Computed values

Compound; System; Theory; Remark; Result
bare Cu(111); "band of the skeletal bend at C bonded to Mo and O (mixed with the skeletal bend at Mo bonded to five C and four Cu; the highest in wavenumber of 3 such; 3 modes per cell) at the reacting site after the step Mo(CO)6 → Mo(CO)5* + CO*, 0.9 nm² cell"; r2SCAN+rVV10; "such values missed their lab check in r2SCAN+rVV10; the product may have lower forms"; intensity-weighted band center in the harmonic approximation 589 1/cm
amorphous SiO2 slab bearing 4.1 OH per square nanometer of surface; "band of the antisymmetric Si-O stretch of OH bonded to Si (mixed with the bend of OH bonded to Si; one mode per cell) at the reacting site before the step O-H* + SiMe3Cl → O-SiMe3* + HCl, slab model with a cell area of 1.5 nm²"; rev-vdW-DF2; "such values missed their lab check in r2SCAN+rVV10; one small patch, and a learned potential made the glass"; harmonic wavenumber 1006 1/cm
adsorbate-free Rh(111); band of the antisymmetric C-H stretch of CH3 bonded to Al (2 modes per cell) at the reacting site before the step Cl* + AlMe2* → AlMe2Cl (earlier: AlMe2Cl monomer dissociates at its bond to Cl), slab model with a cell area of 1.0 nm²; GGA-PBEsol; such values missed their lab check in r2SCAN+rVV10; intensity-weighted band center in the harmonic approximation 3046 1/cm
Si(110) surface with all other sites capped by H; band of the symmetric Si-Cl stretch of Cl bonded to Si (one mode per cell) at the reacting site after the step SiHCl3(g) → SiHCl2* + Cl* (at two bonded surface atoms (bare Ge and bare Ge)), slab model with a cell area of 1.3 nm²; GGA-PBEsol; the product may have lower forms; harmonic wavenumber 509 1/cm
bare Ir(111); band of the antisymmetric deformation of CH3 bonded to C (4 modes per cell) at the reacting site after the step ZnEt* → Zn* + Et* (earlier: ZnEt2 dissociates at its bond to Et), 1.0 nm² cell; rev-vdW-DF2; "such values missed their lab check in r2SCAN+rVV10; the product may have lower forms"; intensity-weighted band center in the harmonic approximation 1401 1/cm
hexagonal GaN; calcium–fluorine defect pair (Ca(Ga)–F(i)), charge -2, Cs symmetry, local vibrational mode: the 3rd highest of 8 found about its light atoms, mostly of atoms other than the defect's F; RPBE at r2SCAN's lattice; further local modes may be missing; harmonic wavenumber 777 1/cm
adsorbate-free Ru(0001); "band of the rock of CH3 bonded to N (mixed with the antisymmetric N-C stretch of CH3 bonded to N; the 3rd highest in wavenumber of 3 such; 2 modes per cell) at the reacting site before the step NMe2* + H* → HNMe2 (earlier: HNMe2 dissociates at a bond to H), slab model with a cell area of 1.0 nm²"; GGA-PBEsol; such values missed their lab check in r2SCAN+rVV10; intensity-weighted band center in the harmonic approximation 1012 1/cm
adsorbate-free Mo(110); "band of the antisymmetric stretch of H bonded to Mo and Si (mixed with the symmetric stretch of H bonded to Mo and Si; 2 modes per cell) at the reacting site before the step Cl* + SiH3* → SiH3Cl (earlier: SiH3Cl dissociates at its bond to Cl), slab model with a cell area of 1.1 nm²"; r2SCAN+rVV10; such values missed their lab check in r2SCAN+rVV10; "intensity-weighted band center in the harmonic approximation 1054 1/cm; ω_harm (D in place of H) 756 1/cm"